Simulation summary

When a surface Ir atom (bonded to H and 9 Ir; level with the adsorbate-free surface's top heavy atom; one of 2 alike) beside reacted SiH(NMe2)3 (split into C6H18N3Si (on Ir) and H (on Ir)) on bare Ir(111) (coverage 0.98 per nm²) is calculated with r²SCAN on r²SCAN+rVV10 geometries (remark: other products may be lower), the ground-state Bader charge of Ir is -0.05 e and the final-state Bader charge of Ir, including the core-hole charge is -0.20 e.